{"compound": "monoclinic silver orthovanadate", "system": "(001) biaxial strain, ε = -1.5%", "method": "DFT (r2SCAN)", "remark": "doubtful", "conduction-band effective mass [m₀]": 1.44}
{"compound": "strontium lead titanium oxide (SrPbTi2O6)", "space_group": "I4mm", "method": "DFT-PBE", "remark": "doubtful", "conduction-band effective mass [m₀]": 0.73}
{"compound": "rubidium hydroxide", "space_group": "Cmcm", "system": "+4.5% [010]/[001] shear strain", "method": "DFT (LDA)", "conduction-band effective mass [m₀]": 0.39}
{"compound": "K2GeF6", "space_group": "P-3m1", "method": "DFT (LDA)", "conduction-band effective mass [m₀]": 0.67}
{"compound": "GeSi2N4", "space_group": "Pm", "system": "+3% [010]/[100] shear strain", "method": "GFN1-xTB (tight binding)", "conduction-band effective mass [m₀]": 0.88}
{"compound": "LiMnPO4", "space_group": "Pnma", "system": "+2.4% biaxial strain in the (001) plane", "method": "DFT-PBE", "remark": "doubtful", "conduction-band effective mass [m₀]": 2.46}
{"compound": "tantalum vanadium oxide (Ta3VO10)", "space_group": "Pm", "system": "at 10 gigapascals", "method": "DFT-PBEsol", "remark": "doubtful", "conduction-band effective mass [m₀]": 2.11}
{"compound": "4H-carborundum", "space_group": "P63mc", "system": "(0001) biaxial strain, ε = +1.5%", "experiment": "unstrained SiC (4H, P63mc): electron mass = 0.4 m_e (per valley with 3 valleys, used for Richardson constant on (0001))", "method": "revPBE", "conduction-band effective mass [m₀]": 0.35}
{"compound": "Hf2SnSiO8", "space_group": "I-4m2", "system": "(100) biaxial strain, ε = +2%", "method": "DFT-PBE", "conduction-band effective mass [m₀]": 0.56}
{"compound": "zirconium tungsten oxide (ZrWO5)", "space_group": "I4mm", "method": "DFT-PBEsol", "conduction-band effective mass [m₀]": 0.42}
{"compound": "beryllium zinc oxide (Be3ZnO4)", "space_group": "Amm2", "system": "+2.25% uniaxial deformation along [010], cell otherwise fixed", "method": "DFT (r2SCAN)", "conduction-band effective mass [m₀]": 0.47}
{"compound": "TiSi3O8", "space_group": "P3m1", "system": "+4.5% biaxial strain in the (10-10) plane, other dimensions held", "method": "DFT-PBEsol", "remark": "doubtful", "conduction-band effective mass [m₀]": 5.10}
{"compound": "GaAl4P4As", "space_group": "R3m", "system": "at 6 gigapascals", "method": "DFT (r2SCAN)", "conduction-band effective mass [m₀]": 0.32}
{"compound": "dibismuth tritelluride", "system": "ultrathin sheet", "method": "SCAN", "conduction-band effective mass [m₀]": 0.11}
{"compound": "Ga5AlN6", "space_group": "Cm", "system": "-2.4% uniaxial strain along [010]", "method": "DFT (LDA)", "conduction-band effective mass [m₀]": 0.19}
{"compound": "Cd3SeTe2", "space_group": "Imm2", "system": "(010) plane strained biaxially by +1.5%, remaining dimensions unchanged", "method": "DFT-PBEsol", "conduction-band effective mass [m₀]": 0.05}
{"compound": "rock-salt strontium monotelluride", "system": "(001) biaxial strain, ε = +1.5%", "method": "DFT-PBEsol", "remark": "doubtful", "conduction-band effective mass [m₀]": 0.35}
{"compound": "rock-salt magnesium monosulfide", "system": "(001) biaxial strain, ε = -2%", "method": "DFT-PBEsol", "conduction-band effective mass [m₀]": 0.35}
{"compound": "ordered Sc0.5Al0.5N", "space_group": "P3m1", "system": "at 20 gigapascals", "method": "DFT-PBE", "conduction-band effective mass [m₀]": 0.51}
{"compound": "barium calcium chloride (Ba2CaCl6)", "space_group": "I4/mmm", "method": "DFT-PBEsol", "conduction-band effective mass [m₀]": 0.42}
{"compound": "Sc2InGa2N5", "space_group": "R3m", "method": "LAK", "conduction-band effective mass [m₀]": 0.54}
{"compound": "ordered Sc0.5In0.5N", "space_group": "P3m1", "method": "WC", "conduction-band effective mass [m₀]": 0.20}
{"compound": "Ge4SSe3", "space_group": "P-1", "method": "DFT-PBE", "conduction-band effective mass [m₀]": 0.24}
{"compound": "In3GaSe4", "system": "sheet, +4% biaxial strain in its plane", "method": "DFT-PBEsol", "conduction-band effective mass [m₀]": 0.15}
{"compound": "zirconium platinum sulfide (Zr3PtS8)", "space_group": "R-3m", "system": "(11-20) biaxial strain, ε = -3%", "method": "DFT-PBE", "remark": "doubtful: the gap is so narrow that the bands may be inverted", "conduction-band effective mass [m₀]": 0.44}
{"compound": "W3MoSe5Te3", "space_group": "P3m1", "system": "+3% [11-20]/[0001] shear strain", "method": "GLLB-SC", "conduction-band effective mass [m₀]": 0.47}
{"compound": "Mg4SSe2Te", "space_group": "Pm", "method": "DFT-PBEsol", "conduction-band effective mass [m₀]": 0.20}
{"compound": "HgPNI2", "space_group": "Amm2", "system": "at 1 gigapascals", "method": "rev-vdW-DF2", "remark": "doubtful: the k-points may have missed a band edge, or a crossing of bands", "conduction-band effective mass [m₀]": 0.75}
{"compound": "ordered Sn0.5Si0.5C", "space_group": "P63mc", "system": "+1.5% [1-100]/[0001] shear strain", "method": "DFT-PBE", "remark": "doubtful", "conduction-band effective mass [m₀]": 0.32}
{"compound": "PbSi2N4", "space_group": "Cc", "method": "DFT-PBEsol", "conduction-band effective mass [m₀]": 0.25}
{"compound": "magnesium metavanadate", "space_group": "C2/m", "system": "at 4 gigapascals", "method": "DFT-PBEsol", "remark": "doubtful", "conduction-band effective mass [m₀]": 1.54}
{"compound": "BaSrTi2O6", "space_group": "Pmm2", "system": "+1.6% uniaxial strain along [001]", "method": "DFT-PBEsol", "conduction-band effective mass [m₀]": 0.67}